Simulation summary

c-indium sesquioxide, Ti-vacancy pair (Ti_In–V_In), charge -1, spin 1/2, on the In site with 6 O at a mean 2.18 Å and the In site with 6 O at a mean 2.19 Å, about C1 symmetry, nucleus: In with 6 O at 2.13 to 2.23 Å, 4.7 Å from the atom with the most spin; HSE06 (remark: this charge is never the stable one; the isotropic part lacks core polarization); principal ¹¹⁵In hyperfine coupling constant of smallest magnitude: -17.3 MHz; principal ¹¹⁵In hyperfine coupling constant of intermediate magnitude: -20.1 MHz; largest-magnitude principal component of the indium-115 hyperfine interaction: -20.3 MHz
IGZO (No. 10), Zn on the Ga site (Zn_Ga), Ga and Zn ordered in rows, charge +1, spin 1, about Cs symmetry, nucleus: In with 6 O at 2.14 to 2.24 Å, 3.28 Å from the atom with the most spin, mean of 2 alike; HSE06 (remark: the isotropic part lacks core polarization); principal ¹¹⁵In hyperfine coupling constant of smallest magnitude: -12.3 MHz; principal ¹¹⁵In hyperfine coupling constant of intermediate magnitude: -12.9 MHz; largest-magnitude principal component of the indium-115 hyperfine interaction: -13.1 MHz